rhombohedral PbLa<sub>2</sub>TiO<sub>6</sub> (R32), external pressure of 6 GPa / r²SCAN+rVV10 / average volume per atom: 15.9 Å³ per atom
PtPdSi2 (Pmc21) / PET-OMat-S (machine-learned potential) / average volume per atom: 15.2 Å³ per atom